Calculated properties

a shorted capacitor of polar (Pca21) HfO2 (001) between Pd(111) electrodes, 8 cation planes thick, fcc Pd strained to fit the film, abrupt single-domain model, polarization counted from cubic fluorite, at the interface that the polarization points away from; r2SCAN+rVV10 (remark: not checked against measurements; the electrode is strained by up to 5.3%; an electrode reconstructed); interfacial O–Pd contact density (O in the film, Pd in the electrode): 15.3 per nm²; minimum distance between O in the film and Pd in the electrode: 2.13 Å; mean contact distance between the film's oxygen and the electrode's palladium atoms: 2.16 Å; interfacial Hf–Pd contact density (Hf in the film, Pd in the electrode): 19.1 per nm²; minimum distance between Hf in the film and Pd in the electrode: 2.95 Å; mean contact distance between the film's hafnium and the electrode's palladium atoms: 3.31 Å
a shorted capacitor of tetragonal (P4mm) KNbO3 (001) between Pd(001) electrodes, 17 cation planes thick, ending in KO, fcc Pd strained to fit the film, abrupt single-domain model, at the interface that the polarization points away from; r2SCAN+rVV10 (remark: not checked against measurements); interfacial O–Pd contact density (O in the film, Pd in the electrode): 6.3 per nm²; minimum distance between O in the film and Pd in the electrode: 1.98 Å; mean contact distance between the film's oxygen and the electrode's palladium atoms: 1.98 Å; interfacial K–Pd contact density (K in the film, Pd in the electrode): 31.7 per nm²; minimum distance between K in the film and Pd in the electrode: 2.72 Å; mean contact distance between the film's potassium and the electrode's palladium atoms: 3.45 Å
shorted Hf0.5Zr0.5O2-based FeCAP (Pca21 phase, (111) orientation) with Pd(111) electrodes, 6 cation planes thick, ordered alloy, fcc Pd strained to fit the film, abrupt single-domain model, polarization counted from cubic fluorite, at the interface that the polarization points toward; r2SCAN+rVV10 (remark: not checked against measurements); interfacial O–Pd contact density (O in the film, Pd in the electrode): 6.6 per nm²; minimum distance between O in the film and Pd in the electrode: 2.06 Å; mean contact distance between the film's oxygen and the electrode's palladium atoms: 2.11 Å; interfacial Zr–Pd contact density (Zr in the film, Pd in the electrode): 17.7 per nm²; minimum distance between Zr in the film and Pd in the electrode: 2.84 Å; mean contact distance between the film's zirconium and the electrode's palladium atoms: 3.36 Å
short-circuited Pd(001)/BaTiO3(001)/Pd(001) capacitor with a tetragonal P4mm film, 17 cation planes thick, ending in TiO2, fcc Pd strained to fit the film, abrupt single-domain model, at the interface that the polarization points away from; r2SCAN+rVV10 (remark: not checked against measurements); interfacial O–Pd contact density (O in the film, Pd in the electrode): 12.7 per nm²; minimum distance between O in the film and Pd in the electrode: 2.13 Å; mean contact distance between the film's oxygen and the electrode's palladium atoms: 2.13 Å; interfacial Ti–Pd contact density (Ti in the film, Pd in the electrode): 25.4 per nm²; minimum distance between Ti in the film and Pd in the electrode: 2.96 Å; mean contact distance between the film's titanium and the electrode's palladium atoms: 2.96 Å